First-principles data

Q: What does r2SCAN give for the Y-Pd-Pt-In compound Y<sub>3</sub>PdPt<sub>2</sub>In<sub>3</sub> (space group P-62m)?
A: The In 5s PDOS per atom integrated over occupied states is 1.1, the In 5s-band center vs. E<sub>F</sub> (occupied states) is -5.91 eV, the In 5p PDOS per atom integrated over occupied states is 2.3 and the In 5p-band center vs. E<sub>F</sub> (occupied states) is -2.52 eV.

Task: estimate the r2SCAN result for manganese iron tin nitride (MnFe<sub>2</sub>SnN) (space group P4/mmm).
Answer: Mn 3d PDOS per atom integrated over occupied states 5.7, Mn 3d-band center vs. E<sub>F</sub> (occupied states) -3.02 eV, Fe 3d PDOS per atom integrated over occupied states 6.7, Fe 3d-band center vs. E<sub>F</sub> (occupied states) -2.82 eV, Sn 5s PDOS per atom integrated over occupied states 1.5 and Sn 5s-band center vs. E<sub>F</sub> (occupied states) -8.63 eV

Q: What does r2SCAN give for CaCuAg (space group P21/c)?
A: The Cu 3d PDOS per atom integrated over occupied states is 9.9, the Cu 3d-band center vs. E<sub>F</sub> (occupied states) is -2.87 eV, the Ag 4d PDOS per atom integrated over occupied states is 9.9 and the Ag 4d-band center vs. E<sub>F</sub> (occupied states) is -5.14 eV.

Task: estimate the r2SCAN result for MgGa2Ge (space group P4/mmm).
Answer: Ga 4s PDOS per atom integrated over occupied states 1.3, Ga 4s-band center vs. E<sub>F</sub> (occupied states) -5.66 eV, Ga 4p PDOS per atom integrated over occupied states 2.1, Ga 4p-band center vs. E<sub>F</sub> (occupied states) -4.25 eV, Ge 4s PDOS per atom integrated over occupied states 1.6 and Ge 4s-band center vs. E<sub>F</sub> (occupied states) -7.83 eV